Within DFT-PBEsol, the (100) Ni4GeSi surface [Pmn21] (7.5 Å thick) is found to have a density of states within about 0.2 eV of the Fermi level of 0.664 states/eV per atom. Within DFT-PBE, a neutral vacant oxygen site (site 1 of 2) in HfZrSi2O8 [I-4m2] (36-atom supercell, referenced to the pure elements) (remark: doubtful: it includes the strain energy of another functional's geometry) is found to have a formation energy of 5.21 eV. Th2SiGeO8 [I-4m2] was studied in HSEsol, where its calculated band gap equals 6.23 eV. Within DFT-r2SCAN, a manganese substitutional on chromium in magnesiochromite (MgCr2O4) (12.5% Mn doping) (remark: not the ground state) is found to have a lattice constant a of 8.368 Å, a mean distance from the doped site to its 6 nearest neighbours of 2.027 Å and a change in volume per atom of 0.352 %. Within DFT-PBE, the (110) Li2PdAl surface [F-43m] (6.5 Å thick) (remark: doubtful) is found to have a density of states within about 0.2 eV of the Fermi level of 0.516 states/eV per atom. Na4Br3Cl [Pm-3m] was studied in PBEsol+D3(BJ), where its bulk modulus equals 27 GPa. Sn3S5Se [Cm] was studied in PET-OMat-S+D3(BJ) (machine-learned potential), where its lowest optical phonon at the zone centre (negative if imaginary) equals 50.16 cm⁻¹. Within r2SCAN+rVV10, the (100) HInO2 surface [Pmn21] (13.3 Å thick) is found to have an electron affinity of 4.43 eV.